{"formula": "monoclinic ZrHf2S3Se3", "sg": "Cm, no. 8", "xc": "DFT-LDA", "remark": "doubtful: it includes the strain energy of another functional's geometry", "E_mix (ref. HfSSe and ZrSSe, both Cm) [meV per atom]": -1.087}